Simulation summary

[DFT (r2SCAN)] Li8Sb(10-12) slab (P-3m1, No. 164): work function = 2.72 eV
[r²SCAN0] K2HoF5 (Pnma): volume = 15.6 Å³/atom
[DFT (r2SCAN)] orthorhombic ZnTa2O6(010) slab: surface energy = 1.28 J/m2
[r²SCANh] In2Si2O7 (P21/c, No. 14): energy of formation = -2.48 eV/atom
[DFT (r2SCAN)] Cu2CdGeSeS3(010) slab (Cm, No. 8): surface energy = 0.60 J/m2
[DFT-PBEsol] LiDy2Rh (Fm-3m), (100) surface, another cut: surface energy = 1.22 J/m2
[r²SCAN+rVV10] VWReSe3S3 (P63, No. 173): calculated band gap = 0.88 eV
[r²SCAN+rVV10] CuAu-ordered GaAlAs2: shear modulus = 46 GPa, Young's modulus = 115 GPa
[DFT (r2SCAN)] Zr3Os4Al (R-3m), (12-38) surface: work function = 3.79 eV
[DFT (r2SCAN)] δ-TiH2(110) slab (Fm-3m, No. 225): surface energy = 1.58 J/m2
[BSE on r²SCAN] ZnAlNOF6 (C2/m, No. 12): linear dichroism of the N K edge = 25.26 Mb, depth of the N K edge's first peak under the conduction band by the Bethe-Salpeter equation = 8.2 eV
[DFT (r2SCAN)] Mn2NiBe (P4/nmm, No. 129): largest atomic moment = 3.50 μB, magnetisation = 0.11 T, size of the spin polarisation at Fermi level = 2 %
[DFT (r2SCAN)] In2S3 (Fddd, No. 70): energy of formation = -0.73 eV/atom; vs experiment: In2S3 (I41/amd): formation enthalpy = -355.6 kJ/mol (298 K)
[r²SCAN+U with the gap of HSE06, with independent particles] CoVO4 (P2/c): film's extinction coefficient k at 365 nm = 1.40, film's refractive index n at 365 nm = 3.50
[DFT (r2SCAN)] VRuIr6 (Pm-3m, No. 221) (remark: the magnetic order is undecided): net moment = 0.06 μB/atom
[DFT (r2SCAN)] Ba2WO5 (P4mm, No. 99): largest coupling of a longitudinal thickness vibration = 35.2 %, largest longitudinal piezoelectric strain coefficient = 26.8 pC/N, largest longitudinal piezoelectric stress coefficient = 4.01 C/m², largest transverse coefficient e31,f of a clamped film = 0.46 C/m², largest longitudinal piezoelectric voltage coefficient = 102.7 mV m/N, largest harvesting figure e31,f²/ε = 0.7 GPa